Computed values

Si (space group Fd-3m), Pb dopant on the Si lattice site at the positive (interstitial) Frank partial, Burgers vector 1/3⟨111⟩, line along ⟨110⟩, fault plane (111), core structure: 5/7 ring, with every atom fourfold, one defect per 15.4 Å of line; HSE06 on r²SCAN geometries (remark: not checked against measurements); most stable charge state (at the core, Fermi level at mid-gap): 0.00 e; most stable charge state (in the bulk, Fermi level at mid-gap): 0.00 e
4H-SiC (space group P6₃mc) in which Sb replaces 2.08% of the Si atoms (1.0×10²¹ cm⁻³), neutral impurity under periodic boundary conditions, hexagonal-layer site surrounded by 4 C, site-symmetry group 3m, cell held at the undoped r2SCAN lattice, without spin-orbit coupling; r2SCAN (remark: not checked against measurements; another form is close in energy, and other methods may prefer it); Fermi level above the conduction band edge (undoped host with as many electrons in jellium): 0.332 eV
Cu (space group Fm-3m), cobalt at a substitutional copper site at the extrinsic stacking fault on the (111) plane; RPBE on r²SCAN geometries (remark: not checked against measurements); segregation energy (on the site nearest the fault plane, negative if bound): 0.017 eV; segregation energy (on the lowest site near the fault, negative if bound): 0.007 eV
Si3N4 (amorphous, 4.3 F and 4.3 NH per nm² of surface), reaction RuO4 → RuO3* + O* (with further changes of bonds, opening one of the surface's Si-N bonds), surface cell area 1.16 nm², p = 10 Pa; transition-state theory on HSE06-D3(BJ)//r²SCAN+rVV10 (remark: r2SCAN+rVV10 missed its lab check on sticking probabilities; a higher saddle may lie on the way; an unconfirmed saddle; an upper limit; its edge-sharing tetrahedra may be unusually reactive; one patch of a glass that a learned potential made; other bonds change too; the slab has a lower form; with estimated vibrations); log10 of the net rate per site in s⁻¹, ignoring competing reactions (150 °C): -7.9; log10 of the net rate per site in s⁻¹, ignoring competing reactions (250 °C): -6.5; log10 of the net rate per site in s⁻¹, ignoring competing reactions (350 °C): -5.4; log10 of the net rate per site in s⁻¹, ignoring competing reactions (450 °C): -4.6
amorphous SiO2 surface bearing 4.1 OH groups per nm², (2,4-dimethylpentadienyl)(ethylcyclopentadienyl)ruthenium adsorbed on a full inhibitor layer of butylphosphonic acid (bound by BuPO3H2 + OH* → PC4H10O3* + H2O; 3.4 per nm²), less one molecule per cell,, 1.45 nm² periodic slab model; transition-state theory on ωB97M-V//r²SCAN+rVV10 (remark: not checked against measurements; one patch of a glass that a learned potential made; the slab has a lower form; with estimated vibrations); Arrhenius activation energy of molecular desorption (250 °C): 0.95 eV; log10 of the rate constant of molecular desorption in s⁻¹ (150 °C): 7.5; log10 of the rate constant of molecular desorption in s⁻¹ (250 °C): 9.7; log10 of the rate constant of molecular desorption in s⁻¹ (350 °C): 11.2
clean Si(001) 2×1, reaction C (second layer) + Si (top layer) → C (top layer) + Si (second layer) (direct exchange between the top two layers; the two bonded atoms swap places directly, with no adatom or vacancy to help), 2.36 nm² simulation cell; r²SCAN+rVV10 (remark: not checked against measurements; a bare dimer is flat rather than buckled in some state); reaction energy: -0.56 eV; reaction energy (to the product, at the best site found): -0.65 eV
aqueous-phase reaction between H2O and Ti(OH)3(OTiF(OH)2) producing TiF(OH)3 and Ti(OH)4, undissociated solutes at 1 mol L⁻¹ in pure water, no explicit solvent molecules; ωB97M-V/SMD//B3LYP-D4 (remark: checked against only a few measurements); Gibbs energy of reaction at 25 °C: 6.9 kJ/mol; electronic energy of reaction: 40.6 kJ/mol
rhombohedral GeTe, nitrogen interstitial (N_{i}); r²SCAN+rVV10 with HSE06 band edges + a hydrogenic model with r²SCAN's band mass (remark: a lower state may be missing; spin-orbit coupling matters here, and is left out; this method missed its lab check); transition level above valence band (0/-1): 0.00 eV; transition level below conduction band (0/-1): 0.72 eV
Ca5Si3 (space group I4/mcm), r2SCAN-relaxed structure; LAK + Boltzmann transport with a constant mean free path (remark: not checked against measurements; the structure isn't fully relaxed; its Fermi surface is small, so slight doping could change this greatly); transverse orbital magnetoresistance Δρ/ρ (averaged over three axes, with field times mean free path at 100 T nm): 2.7 %; transverse orbital magnetoresistance Δρ/ρ (averaged over three axes, with field times mean free path at 1000 T nm): 120 %; longitudinal orbital magnetoresistance Δρ/ρ (averaged over three axes, with field times mean free path at 100 T nm): 0.51 %; longitudinal orbital magnetoresistance Δρ/ρ (averaged over three axes, with field times mean free path at 1000 T nm): 6.3 %
the gas-phase oxidative addition Ir(CH2CHCH2)(CO)2 + SiH2Cl2 → Ir(CH2CHCH2)(SiH2Cl)Cl(CO)2; transition-state theory with Eckart tunneling on PBE0-D3(BJ)//ωB97X-D3(BJ) (remark: the same calculation in ωB97M-V missed its lab check on rates; may be far slower at low pressure); log10 of the rate constant in cm³ molecule⁻¹ s⁻¹ (100 °C, high-pressure limit): -23.9; log10 of the rate constant in cm³ molecule⁻¹ s⁻¹ (200 °C, high-pressure limit): -22.1; log10 of the rate constant in cm³ molecule⁻¹ s⁻¹ (300 °C, high-pressure limit): -21.0; log10 of the rate constant in cm³ molecule⁻¹ s⁻¹ (400 °C, high-pressure limit): -20.1
bare TiN(100) surface, reaction [C6H6N]* + MoOCl4 → Cl* + [C6H6N]MoOCl3 at a full inhibitor layer of aniline (bound by aniline → C6H6N* + ½ H2; 4.5 per nm²), 1.78 nm² periodic slab model; r²SCAN+rVV10 (remark: an unconfirmed saddle; other bonds change too); reacting Mo-N distance at the transition state: 2.78 Å; reacting Cl-Ti distance at the transition state: 2.46 Å; reacting Mo-Cl distance at the transition state: 2.46 Å
ZrO2 in the tetragonal P42/nmc structure with Ga replacing 6.25% of the cations, charge-balanced by vacancies on 1.56% of the O sites, film constrained in plane to the (111) net of the polar phase, biaxially strained by 0%, own lowest-energy orientation, alloy modeled by one Zr30Ga2O63 SQS; HSE06 on r²SCAN+rVV10 geometries (remark: not checked against measurements); calculated band gap (counting any defect levels): 5.51 eV
gaseous CHFCl, name: chlorofluoromethyl radical; binary-encounter-Bethe (BEB) theory on Hartree-Fock orbitals with an ωB97M-V threshold; peak total electron-impact ionization cross section: 5.95 Å²
monoclinic HfO2, hafnium monovacancy (V_{Hf}), net spin moment: 0 μB for charge -2, 1 μB for charge -3, metastable defect configuration for charge -2; HSE06 (remark: one charge is never the lowest (negative U); the carrier changes its orbital on the way; one vibration describes it poorly; the host also self-traps holes; such barriers missed their lab check, and real ones can be far lower); classical capture barrier from the configuration-coordinate curves (hole capture at charge -3): 0.14 eV
reaction SiCl2N(CH3)2* → N(CH3)2* + SiCl2* on Si/Ti-terminated C54-TiSi2(131) (axes a < b < c); harmonic transition-state theory on optB88-vdW//rev-vdW-DF2 (remark: the same calculation in rev-vdW-DF2 missed its lab check on barriers); log10 of the forward rate constant in s⁻¹ (200 °C): 3.4; log10 of the forward rate constant in s⁻¹ (300 °C): 5.1; log10 of the forward rate constant in s⁻¹ (400 °C): 6.3; log10 of the backward rate constant in s⁻¹ (300 °C, per site at unit coverages): -0.8
the gas-phase reaction WF6 + SiH(OSiH3)3 → WHF5 + SiF(OSiH3)3, second reactant: a molecular model of a hydride; surface modeled: silica; CCSD(T)//ωB97X-D3(BJ) (remark: not checked against measurements); reaction enthalpy at 298 K: 7.7 kJ/mol
AlN(0001), with NH2 on three in four of the top Al atoms and NH3 on the rest, etch step *Al + *NH2 + HI(g) → *Al-I + NH3(g) (HI turning NH2 into NH3), 1.00 nm² cell; r²SCAN+rVV10 (remark: one edge is a state of the slab's back; the polar slab has an unscreened field); highest occupied level of the slab (before the step, relative to vacuum): -5.24 eV; lowest unoccupied level of the slab (before the step, relative to vacuum): -2.39 eV
a-InGaZnO4 (cooling rate 3 K/ps), Zn atom (neighbours O at 1.90, 1.93 and 2.04 Å; H at 1.71 Å; nearest metal Zn at 2.79 Å; 1.71 Å from the defect) at interstitial H (charge 0; as H on metal; nearest metals Zn at 1.7 Å, Zn at 1.7 Å, Ga at 2.8 Å, In at 3.1 Å and In at 3.2 Å); LAK on r²SCAN geometries (remark: a learned potential made the glass; the structure isn't a minimum in HSE06; this form is never the stable one in HSE06); net s spin on the atom (in its PAW sphere): 0.001 electrons; net p spin on the atom (in its PAW sphere): 0.020 electrons; net d spin on the atom (in its PAW sphere): 0.040 electrons
a-InGaZnO (In:Ga:Zn = 2:3:1), In atom (bonded to 5 O and 1 H; to 5 O without the defect; 2.17 Å from the defect) at an O vacancy holding two H (charge 0; as two H on metals; the missing O was bonded to 2 In, 1 Ga and 1 Zn; nearest metals In at 1.8 Å, Ga at 2.1 Å, Zn at 2.4 Å, In at 2.4 Å and In at 3.4 Å); r2SCAN (remark: not checked against measurements; a learned potential made the glass; with the core hole its sign may differ); initial-state In 1s binding-energy shift (relative to its element's mean in the defect-free film): 0.19 eV; initial-state In 1s binding-energy shift (relative to the same atom without the defect): 0.22 eV
aqueous cleavage of the Si-Si bond of Si(OSiH3)3-SiH3 (a cluster model of silicon under its native oxide) by HF, associative pathway, 3 additional explicit waters, etchant concentration 1 mol/L; PBE0-D3(BJ)/SMD//B3LYP-D4 (remark: this method missed its lab check); Gibbs energy barrier at 25 °C (largest rise from the reactants or any minimum reached first): 104.9 kJ/mol; log10 of the Eyring rate per bond in s⁻¹ (25 °C, 1 mol/L of etchant): -5.6
gaseous SnMe2Br, name: bromodimethyltin; binary-encounter-Bethe (BEB) theory on Hartree-Fock orbitals with an ωB97M-V threshold (remark: not checked against measurements); peak total electron-impact ionization cross section: 14.1 Å²; electron energy at the peak of the ionization cross section: 62 eV
clean (0001) surface of ruthenium, surface Ru atom (bonded to 9 Ru, and to Zn of the adsorbate; level with the adsorbate-free surface's top heavy atom; one of 3 alike) beside reacted ZnMe2 (split into CH3Zn (on Ru) and CH3 (on Ru)), coverage 0.99 × 10¹⁴ cm⁻²; RPBE ΔSCF on r²SCAN+rVV10 geometries (remark: its lab check passed, but had no case like this; other products may be lower); core-level Ru 3d5/2 binding energy (from the Fermi level, calibrated to one measured line): 279.63 eV; core-level Ru 3d5/2 binding-energy shift (relative to the substrate's own line): -0.36 eV
Cu3Pt (space group Pm-3m), (111) antiphase boundary, 1/2[1-10] translation across the fault plane; r2SCAN (remark: rough); expansion normal to the fault: 0.00 Å
gas-phase electron–CF3CN collision process yielding the CF2CN⁺ fragment ion, a neutral F atom and 2 free electrons, parent molecule: trifluoroacetonitrile; ωB97M-V//ωB97X-D3(BJ); thermochemical threshold energy at 0 K: 14.46 eV
adsorbed MoO on β-phase Mo2N(001) with a mixed Mo–N termination; RPBE//rev-vdW-DF2 (remark: the same calculation in rev-vdW-DF2 missed its lab check); formation energy (against Mo(s), H2O(g) and H2(g)): 0.75 eV
a-InGaZnO (In:Ga:Zn = 3:1:2), O atom (neighbours Ga at 1.87 Å (which has 4 O), Zn at 1.98 Å (4 O), Zn at 1.99 Å (4 O), In at 2.54 Å (4 O); 3.35 Å from the defect) at an O vacancy (charge 0; the missing O was bonded to 2 In and 1 Ga; nearest metals Ga at 1.5 Å, In at 1.8 Å, In at 2.5 Å, Ga at 3.4 Å and Zn at 3.5 Å), spectrum broadened by 1 eV, photon energies calibrated using the experimental ZnO peak; LAK with a full core hole on r²SCAN geometries (remark: not checked against measurements; a learned potential made the glass); peak cross-section of the O K-edge absorption (1st of 3 peaks): 1.09 Mb; peak cross-section of the O K-edge absorption (2nd of 3 peaks): 1.10 Mb; peak cross-section of the O K-edge absorption (3rd of 3 peaks): 0.36 Mb
HfRh3B (space group Pm-3m), r2SCAN-relaxed structure; HSE06 + Boltzmann transport with a constant mean free path (remark: the same calculation in r2SCAN missed its lab check; its Fermi surface is small, so slight doping could change this greatly; it has a gap, or nearly one, in some functional, so may be no metal; the mean Hall coefficient's sign depends on the scattering that is assumed); ordinary weak-field Hall coefficient at 295 K (negative if electron-like): -279 ×10⁻¹⁰ m³/C
the gas-phase dissociative electron attachment e⁻ + RhHCl → RhCl + H⁻; ωB97M-V//ωB97X-D3(BJ) (remark: not checked against measurements); thermochemical threshold energy at 0 K: 1.70 eV
the reaction AlH(CH3)* → Al(CH3)* + H* on Al/Ni-terminated NiAl(110); optB88-vdW//rev-vdW-DF2 (remark: this method puts whole depositions too far uphill); reaction energy (each species adsorbed separately): -0.09 eV
bare RuAl(110) surface, C atom (bonded to H, O and 2 C) of intact adsorbed iPrOH, coverage 1.00 × 10¹⁴ cm⁻²; PBEsol ΔSCF on r²SCAN+rVV10 geometries (remark: not checked against measurements); core-level C 1s binding-energy shift (relative to C bonded to H, O and 2 C in gaseous iPrOH, after adding the adsorbate-free surface's work function): -0.75 eV
one Pt atom on substrate-free monolayer 1H-WSe2 with one vacant W site, adsorption minimum, atom coming from beneath the sheet; r²SCAN+rVV10; Bader charge of Pt: -0.06 e; Hirshfeld moment of Pt: 0.00 μB; net spin moment: 0 μB; shortest Pt-Se distance: 2.44 Å; shortest Pt-W distance: 2.84 Å
gas-phase dissociative ionization e⁻ + GeH3(vinyl) → GeH3 + C2H3⁺ + 2 e⁻; PBE0-D3(BJ)//ωB97X-D3(BJ) (remark: not checked against measurements); thermochemical threshold energy at 0 K: 12.24 eV